DFT results

r²SCAN+rVV10 predicts that H₂O₂ on an otherwise clean Rh(111) surface (non-dissociative adsorption, θ = 1.01 nm⁻²) (remark: at best metastable, as a reacted form is lower in r2SCAN+rVV10) has a shortest bond from adsorbate O to surface Rh of 2.19 Å, a maximum adsorption-induced O–H bond length change of 0.022 Å and a largest O-O bond length change upon adsorption of 0.014 Å.